Computed values

The band of the Hf-O stretch of OH bonded to Hf (mixed with the motion of the slab's own bonds; the higher in wavenumber of 2 such; one mode per cell) at the reacting site after the step Hf-O-H* + SiH(NMe2)3 → Hf-O-SiH(NMe2)2* + HNMe2 (earlier: HfCl4 binds at O-H and loses Cl as HCl, then H2O replaces the grafted group's Cl with OH, releasing HCl (three times)) on α-cristobalite SiO₂(101) surface with 4.9 single silanol groups per nm² (1.6 nm² cell) was studied in rev-vdW-DF2 (remark: not checked against measurements; the product may have lower forms; less sure, as it couples to atoms that were held), where its absolute IR intensity A per cell (E-field perpendicular to the surface) equals 14 km/mol. Within PBEsol, the band of the antisymmetric C-H stretch of CH3 bonded to C (2 modes per cell) at the reacting site after the step Si-H* + Ru(EtCp)(dmpd) → Si-Ru(EtCp)* + Hdmpd (dmpd = 2,4-dimethylpentadienyl) on Si(100)-(2×1) with the dangling bond of each dimer atom saturated by H (1.2 nm² cell) (remark: not checked against measurements; the product may have lower forms) is found to have an absolute IR intensity A per cell (E-field perpendicular to the surface) of 3.3 km/mol. Within PBEsol, the band of the symmetric N-C stretch of CH3 bonded to N (one mode per cell) at the reacting site after the step N-Hf(NH2)(NMe2)2* + NH3 → N-Hf(NH2)2(NMe2)* + HNMe2 (earlier: Hf(NMe2)4 binds at N-H and loses NMe2 as HNMe2, then NH3 replaces the grafted group's NMe2 with NH2, releasing HNMe2) on β-Si₃N₄(0001) with 6.0 NH₂/nm² and 6.0 NH/nm² (1.5 nm² cell) (remark: not checked against measurements; another conformer than in r2SCAN+rVV10; the product may have lower forms; rough, from few k-points) is found to have a per-cell infrared absorption intensity summed over x and y in the surface plane of 460 km/mol. Within PBEsol, the band of the O-H stretch of weakly hydrogen-bonded OH bonded to In and Zn (one mode per cell) at the reacting site after the step O-H* + O-SiH2(NHtBu)* → (O)2SiH2* + tBuNH2 (earlier: SiH2(NHtBu)2 binds at O-H and loses NHtBu as tBuNH2) on OH-terminated amorphous InGaZnO₄ (6.9 OH nm⁻²) (1.2 nm² cell) (remark: not checked against measurements; one small patch, and a learned potential made the glass; the product may have lower forms; rough, from few k-points) is found to have a per-cell infrared absorption intensity summed over x and y in the surface plane of 400 km/mol. Within PBEsol, the band of the umbrella of CH3 bonded to three Ru (one mode per cell) at the reacting site after the step OMe* → O* + CH3* (earlier: OMe is adsorbed alone) on Ru(0001) with no preadsorbed species (1.0 nm² cell) (remark: not checked against measurements; the product may have lower forms) is found to have an absolute IR intensity A per cell (E-field perpendicular to the surface) of 25 km/mol.